According to r2SCAN ΔSCF on r2SCAN+rVV10 geometries, an S atom (bonded to 4 W of the surface) of reacted SF4 (split into S (on W) and 4 × F (on W)) on pristine W(110) (adsorption density 0.88 nm⁻²) (remark: its lab check passed, but had no case like this; other products may be lower) has a S 2p3/2 BE (vs. E_F, one-point calibration to experiment) of 161.90 eV.